amorphous Al2O3 with 7.2 OH per nm², reaction MoCl5 → MoCl4* + Cl* at a full inhibitor layer of phenylphosphonic acid (bound by PhPO3H2 + OH* → PC6H6O3* + H2O; 3.6 per nm²), 1.11 nm² cell / r2SCAN+rVV10 (remark: an unconfirmed saddle; one patch of a glass that a learned potential made; the slab has a lower form) / Bader charge on the reacting Al atom in the transition state: 2.59 e / Bader charge on the reacting O atom in the transition state: -1.39 e / Bader charge on the reacting Mo atom in the transition state: 2.08 e / Bader charge on the reacting Cl atom in the transition state: -0.53 e